First-principles data

We ran r²SCAN on Br trapped at a vacancy of Al in RuAl (Pm-3m) (Br next to 8 Ru and 6 Al) (remark: rough, from a coarse k-mesh) and found that its Ω_rel is 3.1 Å3.